Simulation summary

1. M-phase (P21/c) Hf0.5Zr0.5O2 (010) film with 6 layers of metal ions and vacuum on both sides, alternating Hf/Zr layers, NH substituted for O at 1 site(s) per 27 Å² cell on each side: HSE06 on r2SCAN+rVV10 geometries (remark: not checked against measurements; sensitive to the arrangement of H; the k-mesh can miss a band edge) E_vac − E_CBM(bulk) averaged over both faces 2.41 eV
2. nonpolar o-phase (Pbcn) HfO2 (100) film with 6 layers of metal ions and vacuum on both sides, Miller indices referred to a 4.9 × 5.7 × 5.2 Å cell, clean surface: HSE06 on r2SCAN+rVV10 geometries (remark: not checked against measurements; the k-mesh can miss a band edge) E_vac − E_CBM(bulk) averaged over both faces 2.39 eV